Compound & Symmetry & Theory & V/N [Å^3/atom] \\
\hline
ZrNb2C2 & Immm & r2SCAN & 14.2 \\
orthorhombic BiSbS$_3$ & Pnma & r2SCAN+rVV10 & 24.8 \\